- SrIn2S4 in Pnma: r²SCAN+rVV10 enthalpy of formation -1.31 eV atom⁻¹
- Mo₂W₂Ta in No. 166: r2SCAN meta-GGA enthalpy of formation -0.11 eV atom⁻¹
- Sn₃Hg₅La₂ in No. 65: r2SCAN meta-GGA enthalpy of formation -0.44 eV atom⁻¹
- CuHfSi in No. 62: r2SCAN meta-GGA enthalpy of formation -0.64 eV atom⁻¹
- ZnMg₂F₆ in No. 136: r2SCAN meta-GGA enthalpy of formation -3.42 eV atom⁻¹
- BeZnTe₂ in No. 160: r²SCAN+rVV10 enthalpy of formation -0.47 eV atom⁻¹
- Zr₃Sc₂Si₃ in No. 193: r2SCAN meta-GGA enthalpy of formation -0.84 eV atom⁻¹
- InZn₄K₃F₁₂ in No. 229: r²SCAN+rVV10 enthalpy of formation -2.72 eV atom⁻¹